SrAuAs [P63/mmc, no. 194], +3% biaxial strain in the (10-10) plane; DFT (r2SCAN) (remark: doubtful: the k-mesh, or the interpolation on it, may be too coarse; without LO-TO splitting); highest-frequency Γ mode without LO–TO splitting: 145 1/cm
Y3Sn6N11 [P4bm, no. 100]; DFT-PBEsol; directionally averaged hole effective mass (harmonic mean): 1.357 m_0